Ta-Ni-Al compound TaNiAl2 (I-4m2), (100) facet, 5.7 Å film
functional: LDA
work function: 4.22 eV